formula  system  theory  remark  result
the reaction SiCl2I* → SiCl2* + I* on Si-terminated C54-TiSi2(111)  -  optB88-vdW//rev-vdW-DF2  not checked against measurements  reaction energy E_rxn, non-interacting separate adsorbates -0.12 eV
Ir(CH2CHCH2)(CO)* dissociation into Ir(CH2CHCH2)* and CO* on Ir(211)  -  optB88-vdW//rev-vdW-DF2  this method puts whole depositions too far uphill  reaction energy E_rxn, non-interacting separate adsorbates -0.21 eV
CH3C(CH2)N + O → CH3C(CH)N + OH reaction with all species adsorbed on W(110)  -  optB88-vdW//rev-vdW-DF2  not checked against measurements  reaction energy E_rxn, non-interacting separate adsorbates 0.73 eV
dissociation of adsorbed SiHCl into adsorbed SiCl and H on the Ni/Si-terminated NiSi(111) surface  -  RPBE//rev-vdW-DF2  not checked against measurements  reaction energy E_rxn, non-interacting separate adsorbates -0.76 eV
the reaction NH* → H* + N* on Al-terminated θ-CuAl2(001)  -  RPBE//rev-vdW-DF2  not checked against measurements  reaction energy E_rxn, non-interacting separate adsorbates 0.58 eV
Langmuir–Hinshelwood step H2* + O* → OH* + H* on Si-terminated Mo3Si(110)  -  rev-vdW-DF2  not checked against measurements  reaction energy E_rxn, non-interacting separate adsorbates 0.16 eV
Co(tmeda)Cl2* + AlH2* → Co(tmeda)Cl* + AlH2Cl* on the Al/Co-terminated CoAl(110) surface  tmeda: tetramethylethylenediamine  rev-vdW-DF2  this method puts whole depositions too far uphill  reaction energy E_rxn, non-interacting separate adsorbates -1.46 eV
CH3C(O)CHC(O)CH3(a) + O(a) → CH3C(O)CHC(CH2)O(a) + OH(a) on the Rh(211) slab  acac: acetylacetonate  rev-vdW-DF2  not checked against measurements  reaction energy E_rxn, non-interacting separate adsorbates -0.33 eV
otherwise H-covered Si(001)-2×1 under −3.0% in-plane strain  reaction Cl* + H* → HCl(g) (recombinative desorption) with one atom from each of two neighbouring top atoms that aren't dimerised (SiH-Cl and SiH-H), 2.22 nm² supercell  ωB97M-V//r2SCAN+rVV10 with a CCSD(T) cluster correction  not checked against measurements  reaction energy with products at infinite separation 0.85 eV; ΔEr to the adsorbed product state, prior to desorption 0.71 eV; E_des (product) 0.14 eV
the reaction SiH3SiH2* → SiH3* + SiH2* on Ni-terminated δ-Ni2Si(100) (axes b < a < c)  -  optB88-vdW//rev-vdW-DF2  not checked against measurements; a bond is so stretched that an adsorbate may be little more than its pieces  reaction energy E_rxn, non-interacting separate adsorbates -0.21 eV
Ti(CH3)Cl* → Ti(CH3)* + Cl* on the Al-terminated Al3Ti(110) surface  -  optB88-vdW//rev-vdW-DF2  this method puts whole depositions too far uphill  reaction energy E_rxn, non-interacting separate adsorbates 0.87 eV
amorphous SiO2 with 4.1 OH per nm²  reaction O-H* + MoO2Cl2 → O-MoO2Cl* + HCl at a full inhibitor layer of butylphosphonic acid (bound by BuPO3H2 + OH* → PC4H10O3* + H2O; 3.4 per nm²), less one molecule per cell,, 1.45 nm² cell  r2SCAN+rVV10  not checked against measurements; one patch of a glass that a learned potential made; the slab has a lower form  final-state energy with products adsorbed, relative to reactants at infinite separation -0.30 eV
reaction Al(acac)Cl* → AlCl* + acac* on Al-terminated RuAl(100)  acac: acetylacetonate  r2SCAN+rVV10//rev-vdW-DF2  this method puts whole depositions too far uphill  reaction energy E_rxn, non-interacting separate adsorbates 2.25 eV
the reaction CCHCHCHCC* + O* → CCCHCHCC* + OH* on Mo(321)  -  rev-vdW-DF2  not checked against measurements  reaction energy E_rxn, non-interacting separate adsorbates 0.65 eV
the reaction 2 NH* → NH2* + N* on N/Ti-terminated TiN(100)  -  rev-vdW-DF2  not checked against measurements  reaction energy E_rxn, non-interacting separate adsorbates 0.26 eV
a-Ta2O5 slab with 4.7 surface OH per nm²  reaction O-H* + HfCl4 → O-HfCl3* + HCl at a full inhibitor layer of butanethiol (bound by BuSH + OH* → C4H9S* + H2O; 3.1 per nm²), less one molecule per cell,, surface cell area 1.27 nm²  HSE06-D3(BJ)//r2SCAN+rVV10  not checked against measurements; one patch of a glass that a learned potential made; the slab has a lower form  final-state energy with products adsorbed, relative to reactants at infinite separation -1.22 eV
reaction Pt(MeCp)(CH3)3* + H* → Pt(MeCp)(CH3)2* + CH4* on Si-terminated PtSi(011) (axes b < a < c)  -  r2SCAN+rVV10//rev-vdW-DF2  this method puts whole depositions too far uphill  reaction energy E_rxn, non-interacting separate adsorbates -1.85 eV
the reaction HN(CH3)2* → N(CH3)2* + H* on Si-terminated tetragonal WSi2(112)  -  optB88-vdW//rev-vdW-DF2  not checked against measurements  reaction energy E_rxn, non-interacting separate adsorbates -0.53 eV
HCO* → CO* + H* on the Si-terminated NbSi2(10-12) surface  -  optB88-vdW//rev-vdW-DF2  not checked against measurements  reaction energy E_rxn, non-interacting separate adsorbates -0.21 eV
Si0.5Ge0.5(100)-(2×1):Cl (1 Cl per dimer atom)  reaction AsH3 → AsH2* + H*, surface cell area 1.22 nm²  HSE06-D3(BJ)//r2SCAN+rVV10  not checked against measurements; one random arrangement of the alloy  final-state energy with products adsorbed, relative to reactants at infinite separation 0.09 eV
decomposition of adsorbed CHNH2 to adsorbed NH2 and adsorbed CH on Al/Ir-terminated IrAl(110)  -  RPBE//rev-vdW-DF2  not checked against measurements  reaction energy E_rxn, non-interacting separate adsorbates 0.42 eV
a-SiCN:H with 39 at.% H (modeled as Si36N22C28H54)  reaction Si-CH3 + CH3OH → Si-OCH3 + CH4 of one molecule with one Si-CH3 bond, at a typical Si–C linkage of 1.86 Å, target Si bonded to 3 N and 1 C, leaving C to 3 H and 1 Si, with Si–C–X angles of 109°, 112° and 113°  PBE0-D3(BJ) on r2SCAN+rVV10 geometries  the same calculation in r2SCAN+rVV10 missed its lab check on reaction energies; the glass is a bond-switching model  energy of reaction (referenced to the free gas and pristine glass, with the byproduct desorbed to the gas phase, negative when favorable) -1.26 eV
the reaction CH2CHCH* → CHCHCH* + H* on Al/Rh-terminated RhAl(110)  -  r2SCAN+rVV10//rev-vdW-DF2  not checked against measurements  reaction energy E_rxn, non-interacting separate adsorbates 0.00 eV
(0001) surface of rhenium carrying 1.0 Cl per nm² on the terrace  etch step *Re + *Cl → ReCl(g) (the Re is an adatom, and takes Cl from the terrace), 1.05 nm² supercell  RPBE//r2SCAN+rVV10  not checked against measurements; the open-shell product is less sure  overall reaction energy to the desorbed products 5.50 eV; reaction energy of the product desorption step 6.14 eV
reaction Cu(hfac)2* → Cu(CF3C(O)CC(CF3)O)(hfac)* + H* on Cu(111)  hfac: hexafluoroacetylacetonate  optB88-vdW//rev-vdW-DF2  this method puts whole depositions too far uphill  reaction energy E_rxn, non-interacting separate adsorbates 0.46 eV
loss of one F atom from adsorbed SiF3CH3 to the Ru(0001) surface, leaving SiF2CH3* and F*  -  optB88-vdW//rev-vdW-DF2  not checked against measurements  reaction energy E_rxn, non-interacting separate adsorbates 0.33 eV
amorphous Al2O3 with 7.2 × 10¹⁴ F atoms/cm²  reaction F* + HfCl4 → Cl* + HfFCl3, surface cell area 1.11 nm²  r2SCAN+rVV10  not checked against measurements; one patch of a glass that a learned potential made; other bonds change too; the slab has a lower form  final-state energy with products adsorbed, relative to reactants at infinite separation -1.62 eV; E(separated products) − E(separated reactants) 0.01 eV; byproduct desorption energy, E_des 1.64 eV
a-TiO2 slab with 4.1 surface OH per nm²  reaction C5H7O2* + H* → Hacac at a full inhibitor layer of acetylacetone (enol) (bound by Hacac + OH* → C5H7O2* + H2O; 2.0 per nm²), surface cell area 1.46 nm²  rev-vdW-DF2//r2SCAN+rVV10  r2SCAN+rVV10 missed its lab check on layers' densities and losses; one patch of a glass that a learned potential made  reaction energy with products adsorbed 0.27 eV; energy of reaction to the separated products 1.53 eV; byproduct desorption energy, E_des 1.26 eV
otherwise clean Si(001)-2×1, with one P atom in the nearest like top site that isn't bonded to the site  reaction SiH2* → SiH* + H* (decomposition of an adsorbed fragment; the group's H moves to a surface Si atom that is bonded to its site) bridging neighbouring atoms of two dimers in one row (Si and Si), 2.36 nm² cell  r2SCAN+rVV10  not checked against measurements; a structure isn't fully relaxed  energy change of the reaction 0.10 eV
phosphosilicate glass (P/Si molar ratio 0.125, simulated as Si32P4O74)  reaction Si-O + HBr → Si-Br + H-O of one molecule with one Si-O bond, site selected for a low-lying product state, Si–O distance 1.63 Å, first shell of 4 O for the attacked Si and 2 Si for the leaving O, Si–O–Si = 137°  rev-vdW-DF2 on r2SCAN+rVV10 geometries  the same calculation in r2SCAN+rVV10 missed its lab check on reaction energies; the glass is a bond-switching model  E(product) − E(empty glass) − E(free molecule) -0.09 eV
dissociation of adsorbed CH2OH into adsorbed HCHO and H on the Co/Si-terminated CoSi(100) surface  -  r2SCAN+rVV10//rev-vdW-DF2  not checked against measurements; the slab's lower magnetic state isn't used  reaction energy E_rxn, non-interacting separate adsorbates -0.28 eV
Pt (111), bare  reaction Ru(tmm)(CO)3 → Ru(tmm)(CO)2* + CO* (Ru(tmm)(CO)3 = tricarbonyl(trimethylenemethane)ruthenium) at a full inhibitor layer of trimethoxy(propyl)silane (bound by Si(nPr)(OMe)3 → SiC6H15O3* + ½ H2; 1.8 per nm²), surface cell area 1.67 nm²  optB88-vdW//r2SCAN+rVV10  not checked against measurements; the inhibitors move aside, over an unknown barrier  final-state energy with products adsorbed, relative to reactants at infinite separation -0.54 eV